## CuAu-ordered GaAlAs2, -2% biaxial strain in the (001) plane
SCAN results
strain-induced change in total energy: 7.322 meV per atom
mean in-plane normal stress in the tension-positive convention: -2.602 GPa

## Zr5C2N3 (R-3m, no. 166), +1.5% shear strain between [11-20] and [1-100]
PET-OMat-S (machine-learned potential) results
strain-induced change in total energy: 1.257 meV per atom
shear stress τ: 2.151 GPa

## cubic perovskite barium titanate, -0.8% biaxial strain in the (001) plane
rigid-ion Morse (force field) results
strain-induced change in total energy: 1.095 meV per atom
mean in-plane normal stress in the tension-positive convention: -1.730 GPa

## LaLuY2O6 (Pm, no. 6), -3% uniaxial strain along [010]
DFT (r2SCAN) results
strain-induced change in total energy: 3.451 meV per atom
axial stress under uniaxial loading (tensile positive): -2.797 GPa

## Na2BaMgP2O8 (P-3, no. 147), -0.75% biaxial strain in the (0001) plane
PET-MAD-S 1.6 (machine-learned potential) results
strain-induced change in total energy: 0.906 meV per atom
mean in-plane normal stress in the tension-positive convention: -1.628 GPa

## strontium hafnate (Imma, no. 74), +3% biaxial strain in the (001) plane
WC results
strain-induced change in total energy: 21.86 meV per atom
mean in-plane normal stress in the tension-positive convention: 8.267 GPa

## GeSc2Se2Te2 (Imm2, no. 44), -3% biaxial strain in the (001) plane, other dimensions held
DFT-LDA results
strain-induced change in total energy: 28.77 meV per atom
mean in-plane normal stress in the tension-positive convention: -6.479 GPa

## MoSi4C5 (P3m1, no. 156), -1.5% uniaxial strain along [0001]
MACE-MPA-0 (machine-learned potential) results
strain-induced change in total energy: 2.789 meV per atom
axial stress under uniaxial loading (tensile positive): -5.283 GPa

## CuCd (Pm-3m), +0.5% biaxial strain in the (001) plane
PET-OMat-S (machine-learned potential) results
strain-induced change in total energy: 0.094 meV per atom
mean in-plane normal stress in the tension-positive convention: 0.185 GPa

## silica (C222_1, no. 20), +3% uniaxial strain along [001]
BKS (force field) results
strain-induced change in total energy: 3.106 meV per atom
axial stress under uniaxial loading (tensile positive): 2.038 GPa

## 15R-zinc sulfide (R3m, no. 160), +3.38% shear strain between [1-100] and [0001]
PET-OMat-S (machine-learned potential) results
strain-induced change in total energy: 2.199 meV per atom
shear stress τ: 1.016 GPa

## InAl3P2As2 (Pmm2, no. 25), +1.6% uniaxial strain along [100]
MACE-MPA-0 (machine-learned potential) results
strain-induced change in total energy: 1.832 meV per atom
axial stress under uniaxial loading (tensile positive): 1.565 GPa